Calculated properties

crystal & space group & theory & result & experimental value \\
\hline
Bi2BaS4 & Cmcm & r²SCAN+rVV10 & bandgap pressure coefficient α_P -26.0 meV/GPa; calculated band gap volume deformation potential 1.57 eV; calculated direct-gap volume deformation potential a_V 1.57 eV; bulk modulus of elasticity 60.5 GPa & - \\
Fr3BAs2 & C2/c & r²SCAN+rVV10 & calculated bandgap energy 1.43 eV & - \\
Na4Al3Si3O12Cl & P-43n & r²SCAN shifted to the HSE06 gap & refractive index n (λ → ∞) 1.48; electronic contribution to the dielectric constant 2.18; refractive index at a wavelength of 589 nm 1.49; Abbe value 68; direct optical absorption onset E_onset at 1 μm⁻¹ 7.01 eV; calculated absorption onset energy minus bandgap 0.50 eV & refractive index 1.48 (sodalite, at 589 nm, mean index) \\
sulvanite VCu3S4 & P-43m & DFT (r2SCAN) & mean Bader effective charge Q_B of Cu 0.53 e; mean Bader effective charge Q_B of V 1.48 e; mean Bader effective charge Q_B of S -0.77 e & - \\